DFT results

| Formula | Symmetry | Case | Method | Lowest ω_opt(Γ) (< 0 if imaginary) [cm⁻¹] |
|---|---|---|---|---|
| BaMgSe2 | R3m | - | PET-MAD-S 1.6 (machine-learned potential) | 99.90 |
| Zr2MoAu | P4/mmm | shear strain of +0.75% between the [100] and [001] directions | PET-MAD-S 1.6 (machine-learned potential) | 93.94 |